First-principles data

triclinic Nb3MgBi6O18 (P1), (100) slab, top layer O, then Bi, from the bulk band edges
functional: HSE06
ionization potential: 6.17 eV

tetragonal ScKRb2F6, (001) slab, top layer F, then 2 Rb, from the bulk band edges
functional: r2SCAN
ionization potential: 7.40 eV